HSE06 run on AlCuBr4 in I-4, no. 82 finished: electron band mass = 0.35 m_e
PBEsol run on Pb4SrSeS4 in Imm2, no. 44 (remark: doubtful) finished: ε(0) = 88.0